formula  symmetry  case  theory  remark  result
TlCsI₂  R3m, No. 160  -  r²SCAN  -  volume per atom 50.7 A^3/atom
VTi₂Si₂  P4/mbm, No. 127  -  r²SCAN  -  volume per atom 14.4 A^3/atom
BiCdCaK₂Sb  I2₁2₁2₁, No. 24  -  HISS  -  speed of sound (shear waves, polycrystal) 1.731 km/s; θ_D^el 173.5 K
Ta₂TiSb  P4₂/mmc, No. 131  in the unit cell of TiV₂Sb  r2SCAN+D3(BJ)  -  DOS within ~0.2 eV of E_F 0.863 states/eV per atom
Ir₂Ta₂La  I4/mmm, No. 139  -  PBEsol  -  C33 219.2 GPa; C44 52.40 GPa; intraband plasma frequency ω_p (isotropic average) 4.535 eV; intraband plasma frequency ω_p (E ∥ ab) 4.910 eV; c-axis Drude plasma frequency 3.671 eV; direction-averaged ρλ 12.38 10⁻¹⁶ Ω m²
Co₂LiSi  Fm3̄m, No. 225  -  SCAN  -  DOS within ~0.2 eV of E_F 0.343 states/eV per atom; mean Fermi velocity ⟨v_F⟩ 6.031 10⁵ m/s
PdWSi₂  P4/mmm, No. 123  -  r²SCAN  -  mass density 10.29 g/cc; ⟨d_NN⟩ 2.604 Å; unit-cell edge length a 3.089 Å; cell length c 5.859 Å; average nearest-neighbor distance at the 8-coordinate W site 2.577 Å
CdB  R3̄m, No. 166  -  LDA  -  DOS within ~0.2 eV of E_F 0.259 states/eV per atom; mean Fermi velocity ⟨v_F⟩ 9.584 10⁵ m/s
Mg2AuGaSe4  I-42m  -  r2SCAN+D3(BJ)  doubtful  hole eff. mass (directional harmonic avg.) 0.574 m0
Ag₂SrBaP₂  P3̄m1, No. 164  (0001)-plane biaxial strain: -3.6%  N12  without LO-TO splitting  highest phonon wavenumber at q = 0 (without LO–TO splitting) 295 cm^-1
Sn₅Ge₂Si₃  R3m, No. 160  -  OFR2  -  volume per atom 27.5 A^3/atom
SnSc₂MgO₆  R3, No. 146  at a pressure of 8 GPa  HSE06  -  theoretical lowest direct band-gap energy E_dir 5.900 eV